First-principles data

| crystal | case | method | summed spin population Σρ(As) [electrons] | summed spin population Σρ(Ga) [electrons] | summed spin population Σρ(Sn) [electrons] |
|---|---|---|---|---|---|
| cubic gallium(III) arsenide | arsenic-on-gallium antisite adjacent to a tin-for-gallium substitution, q = 0, S = 1/2, approximate Cs symmetry | r²SCAN on HSE06 geometries | 0.83 | 0.16 | 0.01 |